crystal	space group	case	functional	remark	result
GaN(10-10) whose top Ga and N atoms carry one NH2 and one H respectively, after Br has displaced 2.0 NH2 per nm²	-	reaction NH2(surface) + 1/2 Br2(g) → Br(surface) + 1/2 N2(g) + H2(g), 0.99 nm² cell	rev-vdW-DF2//r2SCAN+rVV10	not checked against measurements	mean reaction energy (from zero up to this coverage) -0.73 eV
HfZrO4	Pc	vacancy of O next to a vacancy of Zr, on the O site with 1 Hf + 2 Zr neighbours at a mean 2.11 Å, net spin 1 μB at charge -1 and 0 μB at charge -2	DFT (r2SCAN)	one charge is never the lowest (negative U); the carrier changes its orbital on the way; from an extrapolated curve; such barriers missed their lab check, and real ones can be far lower	classical capture barrier from the configuration-coordinate curves (electron capture at charge -1) 0.98 eV
non-crystalline In-Ga oxide of metal composition In:Ga = 3:1	-	O atom (bonded to 2 In and 1 Ga; 3.60 Å from the defect) at an O vacancy (charge 0; the missing O was bonded to 3 In; nearest metals In at 1.6 Å, In at 1.8 Å, In at 2.3 Å, Ga at 3.6 Å and In at 3.8 Å)	DFT (r2SCAN)	such values missed their lab check; a learned potential made the glass	quadrupole coupling C_Q of ¹⁷O 4.16 MHz; field-gradient asymmetry η 0.51
amorphous In-Zn oxide (In:Zn = 5:1)	-	O atom (of a hydroxyl; neighbours Zn at 2.02 Å (which has 4 O), In at 2.18 Å (6 O), In at 2.37 Å (6 O); H at 0.992 Å; 0.99 Å from the defect) at interstitial H (charge +1; as a hydroxyl; nearest metals Zn at 2.4 Å, In at 2.6 Å, In at 2.7 Å, In at 3.0 Å and In at 3.1 Å)	r2SCAN with a full core hole	such values missed their lab check; a learned potential made the glass	shift of the onset of the O K-edge absorption (relative to the same atom without the defect) 1.65 eV; shift of the centroid of the O K-edge absorption (relative to the same atom without the defect) 1.08 eV
(110) superlattice composed of the perovskites SrTiO3 and SrHfO3	-	3 and 1 cation planes in turn, stress-free, space group P21, pseudocubic axes a ≤ b	DFT (PBEsol)	the same calculation in r2SCAN+rVV10 missed its lab check; the cell is polar, so this may be a frozen ferroelectric's response; omits the quantum motion that keeps real SrTiO3 non-polar	soft-mode frequency along a 43 cm-1; soft-mode frequency along b 43 cm-1; soft-mode frequency along c 124 cm-1; soft-mode share of the ionic permittivity along a 0.10; soft-mode share of the ionic permittivity along b 0.14; soft-mode share of the ionic permittivity along c 0.11
amorphous In-Ga oxide (In:Ga = 2:1)	-	O atom (of a hydroxyl; neighbours In at 2.12 Å (which has 6 O), In at 2.17 Å (6 O), In at 2.34 Å (6 O); H at 0.998 Å; 1.0 Å from the defect) at interstitial H (charge +1; as a hydroxyl; nearest metals In at 2.4 Å, In at 2.4 Å, In at 2.7 Å, Ga at 2.7 Å and Ga at 2.9 Å)	LAK on r2SCAN geometries	such values missed their lab check; a learned potential made the glass	quadrupole coupling C_Q of ¹⁷O -4.62 MHz; field-gradient asymmetry η 0.40
α-cristobalite SiO2(101) with a single-silanol density of 4.9 nm⁻²	-	band of the Mo-Cl stretch of Cl bonded to Mo (one mode per cell) at the reacting site after the step O-MoCl4* + BEt3 → O-MoEtCl3* + BEt2Cl (earlier: MoCl5 binds at O-H and loses Cl as HCl), 1.6 nm² cell	r2SCAN+rVV10	the product may have lower forms; less sure, as it couples to atoms that were held	share of the named motion in the band 76 %
reaction AlH3(N(CH3)3)* → AlH3* + N(CH3)3* on Al/Co-terminated CoAl(110) precovered with 6.6 Cl per nm²	-	0.91 nm² cell	rev-vdW-DF2	this method missed its lab check on clean surfaces' barriers; the clean surface was searched harder than the layer; no saddle was found on the path	energy of the proposed path's top less that on the clean surface, both relative to the gas 0.89 eV
low-k organosilicate glass (SiCOH) with a 1:1 CH3:Si ratio (Si22C22O33H66 supercell)	-	reaction Si-CH3 + HBr → Si-Br + CH4 of one molecule with one Si-CH3 bond, at one 1.84 Å bond picked for a low transition state, with the attacked Si bonded to 3 O and 1 C, and the leaving C to 3 H and 1 Si at angles of 111°, 111° and 112° to the bond	r2SCAN+rVV10	the glass is a bond-switching model	zero-point correction to the energy of the molecule beside the bond before it reacts (relative to the free gas and the empty glass) 0.05 eV; zero-point correction to the transition-state energy (relative to the free gas and the empty glass) 0.09 eV; zero-point correction to the reaction energy (from the free gas and the empty glass, with the by-product removed to the gas) 0.08 eV
bilayer of α-In2Se3-type Ga2Te3 (fourfold side down) in AbBcA BaAcB stacking	-	sites lettered from the bottom, anions in capitals	optB86b-vdW	not checked against measurements; rough, as the gap is nearly or fully closed; a layer's own planes slip at some shifts, so it may keep its form only by symmetry	valence band maximum relative to the vacuum above -5.236 eV; conduction band minimum relative to the vacuum above -5.296 eV
the 180° domain wall on (21-30) in wurtzite CuBr	-	an IDB* with a kink every 2½ cells, whose step moves those kinks	HSE06 on r2SCAN+rVV10 geometries	not checked against measurements; the cell's two walls may interact; the functionals may have ended in unlike forms of the wall	wall energy 185.4 mJ/m²
IGZO	P2/m	(O_i + Ga_Zn) complex, with its cations ordered, net spin 0 μB at charge +1 and 1 μB at charge 0, in a metastable form at charge +1	DD-r2SCAN	one charge is never the lowest (negative U); the pair isn't bound at some charges	transition level above valence band (+1/0) 2.58 eV; transition level below conduction band (+1/0) 1.50 eV
ferroelectric orthorhombic hafnia	-	(Sc_Hf + C_O) complex, charge 0, spin 1/2, on the O site with 3 Hf at a mean 2.10 Å, about C1 symmetry, nucleus: Hf with 7 O at 2.03 to 2.25 Å, 4.64 Å from the atom with the most spin	PBEsol on HSE06 geometries	this charge is never the stable one; the electron may be partly the host's own; the isotropic part lacks core polarization	isotropic ¹⁷⁷Hf hyperfine coupling a 11.4 MHz; axial ¹⁷⁷Hf hyperfine coupling b (A∥ = a + 2b) 0.61 MHz
PZO	Pbam	point defect Cr_Zr	G0W0@r2SCAN + r2SCAN relaxation energies	less sure for a partly filled d or f shell; a charge may not be stable; the host's gap is unsure; not converged with the cell's size; not checked against measurements	transition level above valence band (+2/+1) 0.99 eV
β-Si3N4(0001) surface with 6.0 NH2/nm² and 6.0 NH/nm²	-	reaction N-H* + Cu(hfac)(vtms) → N-Cu(vtms)* + Hhfac (first ligand exchange; vtms = vinyltrimethylsilane), 1.50 nm² cell	r2SCAN+rVV10	-	length of the new Cu-N bond in the product 1.81 Å
In2O3 in the amorphous state	-	O atom (neighbours In at 2.06 Å (which has 5 O), In at 2.17 Å (6 O), In at 2.20 Å (4 O); 2.69 Å from the defect) at an O vacancy with one H 2.8 Å away (charge -1; as H on metal; the missing O was bonded to 4 In; the metals nearest to the vacant site are In at 1.8 Å, In at 2.1 Å, In at 2.1 Å, In at 2.6 Å and In at 3.7 Å)	LAK ΔSCF on r2SCAN geometries	not checked against measurements; a learned potential made the glass; it may ionize in a larger cell; metals trap two of the electrons, and in HSE06 such forms are almost never as stable as charge +1; without the cell's charged background, about 0.2 eV higher per unit of positive charge	core-level O 1s binding-energy shift (relative to its element's mean in the defect-free film) -0.51 eV
the reaction NH* → H* + N* on Mo(321) precovered with 14.4 NH per nm²	-	1.11 nm² cell	rev-vdW-DF2	the layer rearranges into a higher form than its reference, and a lower one may exist; the search may have missed a lower arrangement of the layer	N-H distance in the transition state (breaking bond) 1.44 Å; magnitude of the transition state's imaginary frequency (rigid slab) 1347 cm-1; net Bader charge on the adsorbate in the transition state -1.18 e; zero-point correction to the forward barrier -0.14 eV
inward H diffusion at Cu(100)	-	the most weakly bound atom of an adsorbed layer of 10.2 H atoms/nm² (6 per cell), with the others left on the surface, from its most stable site on the surface to that up to 2.15 Å deep, no tunneling	RPBE + harmonic transition-state theory on rescaled rev-vdW-DF2 geometries and vibrations	not checked against measurements; metastable, as a structure with another adatom moved lies lower; a lower minimum on the outer side makes the barrier from there higher; rough, as the saddle is mainly a motion of other atoms; the saddle leads to a state with another adatom moved	log10 of the rate constant in s⁻¹ (200 °C) 10.6; log10 of the rate constant in s⁻¹ (300 °C) 11.1; log10 of the rate constant in s⁻¹ (400 °C) 11.4
amorphous In-Zn oxide (In:Zn = 1:2)	-	O atom (bonded to 2 In and 1 Zn; 3.15 Å from the defect) at an O vacancy holding one H (charge +1; as H on metal; the missing O was bonded to 4 Zn; nearest metals Zn at 1.9 Å, Zn at 1.9 Å, Zn at 2.4 Å, Zn at 3.1 Å and Zn at 3.2 Å)	LAK on r2SCAN geometries	such values missed their lab check; a learned potential made the glass	quadrupole coupling C_Q of ¹⁷O 3.86 MHz
zirconium disilicide	Cmcm	isolated [001] nanowire with a diameter of 1.56 nm, made, 42 atoms per repeat, as Zr14Si28	RPBE on rescaled r2SCAN geometries	partly reconstructed from the ideal cut	density of states at the Fermi level 0.545 states/(eV atom)
Be diffusion along the Σ11 (113)[1-10] symmetric tilt grain boundary in fcc Rh	-	-	DFT (r2SCAN)	this method missed its lab check	migration barrier of the pair of substitutional Be and a vacancy on Rh sites (along [1-10]) 1.09 eV; migration barrier of the pair of substitutional Be and a vacancy on Rh sites (along [33-2]) 1.33 eV; migration barrier of the Be interstitial or interstitialcy (along [1-10]) 2.43 eV; migration barrier of the Be interstitial or interstitialcy (along [33-2]) 2.79 eV
reaction Zr(CH3)Cp2* → ZrCp2* + CH3* on Al-terminated D023-ZrAl3(110)	-	-	harmonic transition-state theory on optB88-vdW//rev-vdW-DF2	the same calculation in rev-vdW-DF2 missed its lab check on barriers	log10 of the forward rate constant in s⁻¹ (200 °C) 8.2; log10 of the forward rate constant in s⁻¹ (300 °C) 9.0; log10 of the forward rate constant in s⁻¹ (400 °C) 9.5; log10 of the backward rate constant in s⁻¹ (300 °C, per site at unit coverages) 7.9
single Nb adatom at a densely packed step edge of Pt(100)	-	-	transition-state theory on RPBE with r2SCAN+rVV10's prefactor	the same calculation in r2SCAN+rVV10 missed its lab check on barriers; the adatom is metastable, as it's lower once it enters or rearranges the surface; the prefactor is assumed, and may be tenfold off	rate per path of descending the step by exchange (25 °C) 1.6e+10 s⁻¹; rate per path of descending the step by exchange (100 °C) 4.8e+10 s⁻¹; rate per path of descending the step by exchange (250 °C) 1.6e+11 s⁻¹
rhodium silicide	Pnma	point defect C_i, another low site, C next to 3 Si and 2 Rh, 1.43 Å from the nearest ideal Rh site	DFT (r2SCAN)	rough, from a coarse k-mesh	relaxation volume 9.6 Å³
N vacancy plus F close to the interface between Si3N4 and a polar face of GaN	-	1.5 Å into the amorphous Si3N4 from interface 1, the Ga face, (0001), of GaN against Si3N4	DFT (r2SCAN)	one site in one model; a metastable level in HSE06; the glass itself may hold the carrier; the defect moves or rebonds away from this site; the same calculation in HSE06 missed its lab check	transition level above valence band of GaN (+2/+1) 1.38 eV
B1 lead selenide	-	point defect Pt_i	r2SCAN+rVV10 with HSE06 band edges	a lower state may be missing; this method missed its lab check	only stable charge 0.00 e
amorphous In-Ga-Zn-O (In:Ga:Zn = 5:1:6)	-	In atom (with a share of the trapped electrons; neighbours O at 2.20, 2.20, 2.21 and 2.60 Å; nearest metal In at 3.06 Å; 1.67 Å from the defect) at an O vacancy (charge 0; the missing O was bonded to 2 In and 2 Zn; nearest metals In at 1.7 Å, Zn at 1.7 Å, In at 2.4 Å, Zn at 2.7 Å and Zn at 3.1 Å)	LAK ΔSCF on r2SCAN geometries	not checked against measurements; a learned potential made the glass	core-level In 3d binding-energy shift (relative to its element's mean in the defect-free film) -0.38 eV
β-gallium(III) oxide	-	(Ge_Ga + Fe_Ga) complex, charge +1, spin 5/2, on the Ga site with 4 O at a mean 1.84 Å and the Ga site with 6 O at a mean 2.00 Å, about C1 symmetry, nucleus: Ge with 4 O at 1.75 to 1.77 Å, part of the defect, 3.51 Å from the atom with the most spin	hybrid DFT (HSE06)	the isotropic part lacks core polarization	isotropic ⁷³Ge hyperfine coupling a -0.34 MHz; axial ⁷³Ge hyperfine coupling b (A∥ = a + 2b) -0.06 MHz
Si2H6 on Cl-precovered (5.7 nm⁻²) Ni-terminated δ-Ni2Si(100), b<a<c	-	1.05 nm² cell	rev-vdW-DF2	this method missed its lab check on clean surfaces; the layer rearranges into a higher form than its reference, and a lower one may exist; it may split as it lands	adsorption energy (negative if bound) -1.52 eV; change in adsorption energy from the clean surface (positive if weaker) 1.48 eV
COH* decomposition to OH* + C* on Si-terminated HfSi (210) (axes ordered b < c < a)	-	-	rev-vdW-DF2	not checked against measurements; the surface itself rearranges	reaction energy (each species adsorbed separately) -1.02 eV
rearranged fluorinated wurtzite ZnO(10-10) with surface F, after 3.0 O/nm² are each replaced by 2 F	-	1.34 nm² cell	rev-vdW-DF2//r2SCAN+rVV10	a rebuilt layer, which a real surface needn't reach	shift of the vacuum level from the unmodified surface (against the potential deep in the slab) 0.40 eV
amorphous Ga-Zn oxide (Ga:Zn = 1:2)	-	O atom (bonded to 1 Ga and 2 Zn; 2.95 Å from the defect) at interstitial H (charge -1; as a hydroxyl; nearest metals Zn at 2.5 Å, Ga at 2.5 Å, Zn at 2.6 Å, Ga at 2.7 Å and Zn at 2.8 Å)	HSE06 on r2SCAN geometries	such values missed their lab check; a learned potential made the glass; it may ionize in a larger cell; metals trap two of the electrons, and in HSE06 such forms are almost never as stable as charge +1; the sign means little, as η is near 1	quadrupole coupling C_Q of ¹⁷O -4.01 MHz